| Crystal | Space group | Method | Remark | Formation energy [eV/atom] |
|---|---|---|---|---|
| tetragonal NbTaHf | I4mm | DFT-HSE06 | doubtful: it includes the strain energy of another functional's geometry | 0.1 |
| monoclinic GaAlMgSe₂Te₂ | C2 | DFT-PBEsol | - | -0.7 |
| Zr2Pt3Si4 | Cmce | r²SCAN+SOC | doubtful: it includes the strain energy of another functional's geometry | -0.9 |
| monoclinic Sn₂CuAu₇Ag | Cm | DFT-r2SCAN | - | 0.0 |
| monoclinic Zn₃Cd₃S₂Se₄ | Pm | DFT-PBEsol | - | -0.6 |
| orthorhombic Al₄NiPt₂Cu | Pmmm | MS-B86bl | - | -0.8 |
| ZrMoGe | Pnma | DFT-PBEsol | - | -0.7 |
| rhombohedral SiSbTe₃ | R3̄ | optPBE-vdW | - | -0.1 |
| orthorhombic PtIrZr₂Si₂ | Pmn2₁ | optB88-vdW | doubtful: it includes the strain energy of another functional's geometry | -1.1 |
| CaMnCl4 | P2/m | DFT-r2SCAN | doubtful: it includes the strain energy of another functional's geometry | -2.2 |
| monoclinic Sc₈Te₉Se₃ | Pm | DFT-r2SCAN | - | -1.4 |
| CsK3Mg2Pb2 | Pm | PET-OMat-S (machine-learned potential) | - | -0.1 |